Computed values

* MgZn$_{2}$Se$_{3}$ (Imm2): PBE+D3 formation energy from the elements -0.87 eV/atom
* In$_{2}$GaSc$_{2}$Sb$_{5}$ (Imm2): MACE-MPA-0 (machine-learned potential) formation energy from the elements -0.19 eV/atom
* ReSSe, 2D sheet: GGA-PBEsol formation energy from the elements -0.25 eV/atom
* TiTaWCo$_{9}$ (P4mm): GGA-PBEsol formation energy from the elements -0.24 eV/atom
* HfTi3O8 (Cm): MACE-MPA-0+D3(BJ) (machine-learned potential) formation energy from the elements -3.33 eV/atom
* corundum V2O3 (R-3c): GGA-PBE (remark: doubtful: it includes the strain energy of another functional's geometry) formation energy from the elements -2.26 eV/atom; vs experiment: formation enthalpy -1219.4 kJ/mol (298 K)
* Ta3Nb3Sn2 (R32): LDA (remark: doubtful: it includes the strain energy of another functional's geometry) formation energy from the elements -0.15 eV/atom
* Si$_{3}$GeO$_{8}$ (C2): SevenNet-0 (machine-learned potential) formation energy from the elements -2.54 eV/atom